First-principles data

W$_{2}$Mo$_{2}$SSe$_{7}$ in No. 156, biaxial ε$_{∥}$ = -2.4%, (0001) plane
functional: GFN1-xTB (tight binding)
volume per atom: 18.2 Å³/atom

CaMgCl$_{4}$ in No. 12, uniaxial strain ε = -1% along [010]
functional: PBE+D3
volume per atom: 25.1 Å³/atom

Zn4SeTe3 in Pmm2
functional: DFT-PBEsol
volume per atom: 26.5 Å³/atom

GaAlSb2 in R3m
functional: DFT-PBEsol
volume per atom: 29.0 Å³/atom